one added water molecule (whole or as two hydroxyls) in amorphous Ga2O3, at a site beside a void where it rests at charge 0 as two hydroxyls, with O bonded to Ga at 1.90 Å, Ga at 1.92 Å, and O bonded to Ga at 1.87 Å, Ga at 2.25 Å, Fermi level at the conduction band minimum, against water vapour by HSE (remark: a learned potential made the glass; not checked against measurements, and a related check on crystals missed; without dispersion; one site in one model) -> formation energy (charge 0) -1.10 eV
amorphous InGaZnO4 containing an Cl_i defect, vs. ½Cl2, Fermi level set to the CB edge, relaxed site structure for q = -1: twofold-coordinated chloride, r(Cl–Zn) = 2.35 Å and r(Cl–In) = 2.49 Å by DD-PBE0 (remark: a learned potential made the glass; not checked against measurements; one site in one model) -> formation energy (charge -1) -1.47 eV
CH2CH/t-WSi2(112) (Si-terminated) by r2SCAN+rVV10//rev-vdW-DF2 (remark: the same calculation in rev-vdW-DF2 missed its lab check) -> formation energy (against CH4(g) and H2(g)) 1.79 eV
adsorbed H atom on Cl-precovered Mo(321), Cl precoverage 9.0 × 10¹⁴ cm⁻², cell cross-section 1.11 nm^2 by r2SCAN+rVV10//rev-vdW-DF2 (remark: the same calculation in rev-vdW-DF2 missed its lab check on clean surfaces) -> formation energy (against H2(g)) -0.53 eV, change in adsorption energy from the clean surface (positive if weaker) 0.36 eV
CH2CCHCC/RhAl(110) with mixed Al/Rh termination by RPBE//rev-vdW-DF2 (remark: the same calculation in rev-vdW-DF2 missed its lab check) -> formation energy (against CH4(g) and H2(g)) 8.69 eV
an interstitial N2 molecule in amorphous In-Ga-Zn oxide (In:Ga:Zn = 2:1:3), at a site beside a void where it rests at charge 0 as an N2 molecule, with N bonded to In at 2.60 Å, and N bonded to Zn at 2.42 Å, Fermi level at the conduction band minimum, against N2 gas by HISS (remark: a learned potential made the glass; not checked against measurements; without dispersion; one site in one model; includes a lasting rearrangement of the glass) -> formation energy (charge 0) 2.56 eV
C on Si's site near the interface of SiO2 on the polar faces of 4H-SiC, 5.8 Å into the 4H-SiC from interface 1, the Si face, (0001), of 4H-SiC against SiO2, at a site bonded to 4 C, Fermi level at the VBM of 4H-SiC, against graphite and Si by HSE (remark: one site in one model; not checked against measurements) -> formation energy (charge +1) 3.67 eV, formation energy (charge 0) 3.47 eV
Ru(cyclo[CCHCHCHCHCH]) adsorbed on Al-terminated RuAl(100) by r2SCAN+rVV10//rev-vdW-DF2 (remark: the same calculation in rev-vdW-DF2 missed its lab check) -> formation energy (against Ru(s), CH4(g) and H2(g)) 7.84 eV
SiH/Rh(111) by RPBE//rev-vdW-DF2 (remark: the same calculation in rev-vdW-DF2 missed its lab check) -> formation energy (against SiH4(g) and H2(g)) -1.40 eV
Ti(CH3CH(CH2)CH3)(N(CH3)2)2Cl adsorbed on Al-terminated γ-TiAl(110) by optB88-vdW//rev-vdW-DF2 (remark: the same calculation in rev-vdW-DF2 missed its lab check) -> formation energy (against Ti(s), CH4(g), NH3(g), HCl(g) and H2(g)) 1.57 eV
SiHCl2 on the Si-terminated (111) facet of TiSi2 (C54 structure) after preadsorption of 4.4 CH3CH(CH3)O per nm², cell cross-section 1.36 nm^2 by r2SCAN+rVV10//rev-vdW-DF2 (remark: the same calculation in rev-vdW-DF2 missed its lab check on clean surfaces; the surface itself rearranges; the layer rearranges into a higher form than its reference, and a lower one may exist; an adsorbed state may be short-lived; the layer has a lower arrangement that the search missed; the search may have missed a lower arrangement of the layer) -> formation energy (against HCl(g), SiH4(g) and H2(g)) -0.99 eV, change in adsorption energy from the clean surface (positive if weaker) 1.30 eV
one added water molecule (whole or as two hydroxyls) in amorphous In-Ga-Zn oxide (In:Ga:Zn = 4:1:1), at a site beside a void where it rests at charge 0 as two hydroxyls, with O bonded to In at 2.06 Å, In at 2.18 Å, and O bonded to Zn at 1.98 Å, In at 2.10 Å, Fermi level at the conduction band minimum, against water vapour by HSE (remark: a learned potential made the glass; not checked against measurements, and a related check on crystals missed; without dispersion; one site in one model; includes a lasting rearrangement of the glass) -> formation energy (charge 0) -1.93 eV
CHCHCHCH/t-MoSi2(112) (Si-terminated) by r2SCAN+rVV10//rev-vdW-DF2 (remark: the same calculation in rev-vdW-DF2 missed its lab check) -> formation energy (against CH4(g) and H2(g)) 4.60 eV
CH3C(CH3)CHC(CH3)CH3/Ru(10-15) by optB88-vdW//rev-vdW-DF2 (remark: the same calculation in rev-vdW-DF2 missed its lab check) -> formation energy (against CH4(g) and H2(g)) 3.14 eV
fluorine substituting for oxygen in amorphous indium gallium zinc oxide (In:Ga:Zn = 1:4:1), O site, pre-defect bonds to Ga of 1.88/1.89/2.00 Å, E_F = E_C, vs. ½F2 and ½O2 by HISS (remark: a learned potential made the glass; not checked against measurements; one site in one model; may include the glass's own relaxation; the ion has left its site, so it's more like an interstitial near a neutral vacancy; includes a lasting rearrangement of the glass) -> formation energy (charge -1) 0.24 eV
N on O's site in amorphous In-Ga-Zn oxide (In:Ga:Zn = 2:1:1), at an O site originally bonded to Ga at 1.83 Å, Ga at 1.88 Å, In at 2.12 Å, Fermi level at the conduction band minimum, against ½N2 and ½O2 by HISS (remark: a learned potential made the glass; not checked against measurements, and a related check on crystals missed; a single hole may be bound too weakly; one site in one model) -> formation energy (charge 0) 4.78 eV
SiH3 adsorbed on Si-terminated IrSi(011) (axes b < a < c) by RPBE//rev-vdW-DF2 (remark: the same calculation in rev-vdW-DF2 missed its lab check; some starts fell apart, so it may be short-lived) -> formation energy (against SiH4(g) and H2(g)) -0.90 eV
N on O's site in amorphous In-Ga oxide (In:Ga = 1:1), at an O site originally bonded to Ga at 1.84 Å, Ga at 1.84 Å, In at 2.18 Å, Fermi level at the conduction band minimum, against ½N2 and ½O2 by r²SCAN (remark: a learned potential made the glass; not checked against measurements, and a related check on crystals missed; a single hole may be bound too weakly; one site in one model) -> formation energy (charge 0) 4.46 eV
Co(cyclo[C(CHCH3)CHCHCHCH])(EtCp) adsorbed on Si-terminated CoSi2(111) precovered with 16.1 Si per nm², cell cross-section 1.49 nm^2 by RPBE//rev-vdW-DF2 (remark: the same calculation in rev-vdW-DF2 missed its lab check on clean surfaces) -> formation energy (against Co(s), CH4(g) and H2(g)) 16.51 eV, change in adsorption energy from the clean surface (positive if weaker) -0.05 eV
CHNCHO/Cu(111) by r2SCAN+rVV10//rev-vdW-DF2 (remark: the same calculation in rev-vdW-DF2 missed its lab check) -> formation energy (against CH4(g), NH3(g), H2O(g) and H2(g)) 4.52 eV
oxygen vacancy (V_O) close to the interface between amorphous HfO2 and amorphous InGa3Zn2O8, 2.0 Å from interface 1 in a-HfO2, coordinated by 3 Hf and 1 Zn, E_F at the a-InGa3Zn2O8 VBM, chemical potential referenced to O2 molecules by HSE (remark: one site in one model; not checked against measurements) -> formation energy (charge 0) 5.64 eV
interstitial Cl in a non-crystalline In-Ga-Zn mixed oxide (In:Ga:Zn = 10:1:1 by moles of metal), vs. ½Cl2, Fermi level set to the CB edge, relaxed site structure for q = -1: twofold-coordinated chloride, r(Cl–Zn) = 2.37 Å and r(Cl–In) = 2.72 Å by HISS (remark: a learned potential made the glass; not checked against measurements; one site in one model) -> formation energy (charge -1) -1.67 eV
interstitial O in amorphous Ga-Zn oxide (Ga:Zn = 2:1), at a site where it rests at charge 0 as a peroxide ion, with O bonded to Ga at 1.92 Å, Zn at 1.96 Å, and O bonded to Ga at 1.87 Å, Fermi level at the conduction band minimum, against ½O2 by r²SCAN (remark: a learned potential made the glass; not checked against measurements, and a related check on crystals missed; a single hole may be bound too weakly; one site in one model; a lower form of another sort isn't counted; the holes would rather be in the valence band) -> formation energy (charge -1) -0.49 eV
cyclo[CH2CH2CH2CH2CH] in the adsorbed state on the (210) facet of TiSi terminated by silicon (Miller indices for b < c < a) by rev-vdW-DF2 (remark: this method missed its lab check) -> formation energy (against CH4(g) and H2(g)) 3.55 eV